According to DFT (r2SCAN), the 90-degree Shockley partial in zinc selenide (ZnSe) (F-43m) (dislocation with b = 1/6⟨112⟩ lying along ⟨110⟩ in the (111) slip plane, lowest-lying core structure located, periodic dipole model, 19 Å between cores) (remark: not checked against measurements) has a minimum Zn-Se bond length at the Zn core of 2.34 angstrom and a max. Zn-Se bond length, Zn core of 2.61 angstrom.